Calculated properties

[r2SCAN with HSE06 band edges] In2Ti2O7 [C2/m], Ti on In's site (remark: further charges may be stable): 300 K emission peak width (FWHM) for capture of a VBM hole by the 0 charge state = 0.67 eV